First-principles data

Within DD-PBE0 on HSE06 geometries, the B_Si–Al_Si center in sinoite (disilicon dinitride oxide) (charge 0, spin 1, about C1 symmetry, nucleus: Si with 1 O at 1.62 Å and 3 N at 1.70 to 1.77 Å, 1.77 Å from the atom with the most spin) (remark: the isotropic part lacks core polarization) is found to have a ²⁹Si Fermi contact term of 15.3 MHz and an anisotropic HF interaction constant b for ²⁹Si (defined by A∥ = a + 2b) of 0.11 MHz.
The Si_C–Mg_Si center in 4H-carborundum (4H polytype, charge +3, spin 1/2, on the quasi-cubic site of C and the quasi-cubic site of Si, about Cs symmetry, nucleus: Si with 3 C at 1.86 to 1.89 Å, 3.25 Å from the atom with the most spin) was studied in PBEsol on HSE06 geometries (remark: the isotropic part lacks core polarization), where its ²⁹Si Fermi contact term equals 13.5 MHz and its anisotropic HF interaction constant b for ²⁹Si (defined by A∥ = a + 2b) equals 2.88 MHz.
The point defect Nb_Si in β-trisilicon tetranitride (P6_3/m) (charge 0, spin 1/2, about Cs symmetry, nucleus: Si with 4 N at 1.73 to 1.75 Å, 4.58 Å from the atom with the most spin) was studied in r2SCAN on HSE06 geometries (remark: the isotropic part lacks core polarization), where its ²⁹Si Fermi contact term equals -13.3 MHz and its anisotropic HF interaction constant b for ²⁹Si (defined by A∥ = a + 2b) equals -0.94 MHz.
Within DD-PBE0 on HSE06 geometries, Au on Si's site next to interstitial Li in diamond cubic Si (Fd-3m) (charge -1, spin 1/2, about C1 symmetry, nucleus: Si with 4 Si at 2.36 to 2.37 Å, 5.85 Å from the atom with the most spin) (remark: the isotropic part lacks core polarization) is found to have a ²⁹Si Fermi contact term of -22.1 MHz and an anisotropic HF interaction constant b for ²⁹Si (defined by A∥ = a + 2b) of -3.71 MHz.